* Nb3S5 (P1): HSE06 + spin-orbit coupling undoped Seebeck coefficient (300 K) 10 μV/K, undoped Seebeck coefficient (600 K) 16 μV/K, undoped Seebeck coefficient (900 K) 32 μV/K
* AgBSe2 (P-1): r2SCAN + spin-orbit coupling (remark: The undoped crystal's own electrons and holes change the coefficient by 10 μV/K or more up to 10¹⁸ per cm³ at 900 K, and the second set's often at heavier doping and lower temperature too. Those values hang on the gap, and on giving electrons and holes the same relaxation time. r2SCAN usually makes a gap too narrow. HSE06 gives these bands a gap of 1.67 eV) undoped Seebeck coefficient (600 K) -330 μV/K, undoped Seebeck coefficient (900 K) -215 μV/K
* SrAg2SnS4 (I222): HSE06 + spin-orbit coupling undoped Seebeck coefficient (600 K) -168 μV/K, undoped Seebeck coefficient (900 K) -103 μV/K
* hexagonal WO3 (P6/mmm): HSE06 + spin-orbit coupling undoped Seebeck coefficient (900 K) -714 μV/K
* AgIn3P2Se2 (P-4m2): HSE06 + spin-orbit coupling undoped Seebeck coefficient (600 K) -599 μV/K, undoped Seebeck coefficient (900 K) -397 μV/K
* NiN2Se2 (C2/m): r2SCAN + spin-orbit coupling (remark: The undoped crystal's own electrons and holes change the coefficient by 10 μV/K or more up to 10²⁰ per cm³ at 300 K, up to 10²⁰ at 600 K and up to 10²⁰ at 900 K, and the second set's often at heavier doping and lower temperature too. Those values, of which some even have their sign reversed, hang on the gap, and on giving electrons and holes the same relaxation time. r2SCAN usually makes a gap too narrow. HSE06 gives these bands a gap of 0.30 eV) undoped Seebeck coefficient (300 K) -49 μV/K, undoped Seebeck coefficient (600 K) -75 μV/K, undoped Seebeck coefficient (900 K) -82 μV/K
* ZnIn2Se3S (P1): r2SCAN + spin-orbit coupling undoped Seebeck coefficient (best conducting, 900 K) -502 μV/K, undoped Seebeck coefficient (second, 900 K) -552 μV/K, undoped Seebeck coefficient (third, 900 K) -656 μV/K
* CuHg2GaSe4 (I-42m): r2SCAN + spin-orbit coupling (remark: The undoped crystal's own electrons and holes change the coefficient by 10 μV/K or more up to 10¹⁹ per cm³ at 300 K, up to 10²⁰ at 600 K and up to 10²⁰ at 900 K, and the second set's often at heavier doping and lower temperature too. Those values, of which some even have their sign reversed, hang on the gap, and on giving electrons and holes the same relaxation time. r2SCAN can close a real gap) undoped Seebeck coefficient (300 K) -73 μV/K, undoped Seebeck coefficient (600 K) -64 μV/K, undoped Seebeck coefficient (900 K) -61 μV/K
* CaCdPb (P-62m): HSE06 + spin-orbit coupling undoped Seebeck coefficient (300 K) -29 μV/K, undoped Seebeck coefficient (600 K) -49 μV/K, undoped Seebeck coefficient (900 K) -58 μV/K
* SmAlGe (I4_1md): r2SCAN + spin-orbit coupling (remark: The undoped crystal's own electrons and holes change the coefficient by 10 μV/K or more up to 10²⁰ per cm³ at 300 K, up to 10²⁰ at 600 K and up to 10²¹ at 900 K, and the second set's often at heavier doping and lower temperature too. Those values, of which some even have their sign reversed, hang on the overlap, and on giving electrons and holes the same relaxation time. r2SCAN can close a real gap. In the DFT code and without spin-orbit coupling, HSE06 gives these bands no gap) undoped Seebeck coefficient (300 K) -3 μV/K, undoped Seebeck coefficient (600 K) 4 μV/K, undoped Seebeck coefficient (900 K) 3 μV/K
* hexagonal trisodium bismuthide (P6_3/mmc): HSE06 + spin-orbit coupling undoped Seebeck coefficient (300 K) -31 μV/K, undoped Seebeck coefficient (600 K) -45 μV/K, undoped Seebeck coefficient (900 K) -50 μV/K
* Bi2ZnO4 (C2/m): r2SCAN + spin-orbit coupling undoped Seebeck coefficient (best conducting, 900 K) -654 μV/K, undoped Seebeck coefficient (second, 900 K) -361 μV/K, undoped Seebeck coefficient (third, 900 K) -835 μV/K
* BaRh2Si9 (C2/c): HSE06 + spin-orbit coupling undoped Seebeck coefficient (300 K) 219 μV/K, undoped Seebeck coefficient (600 K) 127 μV/K, undoped Seebeck coefficient (900 K) 79 μV/K
* SnP4 (P2_1/c): r2SCAN + spin-orbit coupling (remark: The undoped crystal's own electrons and holes change the coefficient by 10 μV/K or more up to 10²⁰ per cm³ at 300 K, up to 10²⁰ at 600 K and up to 10²¹ at 900 K, and the second set's often at heavier doping and lower temperature too. Those values, of which some even have their sign reversed, hang on the overlap, and on giving electrons and holes the same relaxation time. r2SCAN can close a real gap. HSE06 gives these bands no gap) undoped Seebeck coefficient (best conducting, 300 K) -23 μV/K, undoped Seebeck coefficient (best conducting, 600 K) -7 μV/K, undoped Seebeck coefficient (best conducting, 900 K) 10 μV/K, undoped Seebeck coefficient (second, 300 K) -26 μV/K, undoped Seebeck coefficient (second, 600 K) -22 μV/K, undoped Seebeck coefficient (second, 900 K) -12 μV/K
* Ba2MgBi2 (Ibam): HSE06 + spin-orbit coupling undoped Seebeck coefficient (a, 300 K) 34 μV/K, undoped Seebeck coefficient (a, 600 K) 61 μV/K, undoped Seebeck coefficient (a, 900 K) 1 μV/K, undoped Seebeck coefficient (b, 300 K) 113 μV/K, undoped Seebeck coefficient (b, 600 K) -44 μV/K, undoped Seebeck coefficient (b, 900 K) -85 μV/K
* Cu2ZnSiTeSe3 (Cm): r2SCAN + spin-orbit coupling (remark: The undoped crystal's own electrons and holes change the coefficient by 10 μV/K or more up to 10¹⁸ per cm³ at 600 K and up to 10¹⁹ at 900 K, and the second set's often at heavier doping and lower temperature too. Those values, of which some even have their sign reversed, hang on the gap, and on giving electrons and holes the same relaxation time. r2SCAN usually makes a gap too narrow. HSE06 gives these bands a gap of 1.27 eV) undoped Seebeck coefficient (600 K) -341 μV/K, undoped Seebeck coefficient (900 K) -243 μV/K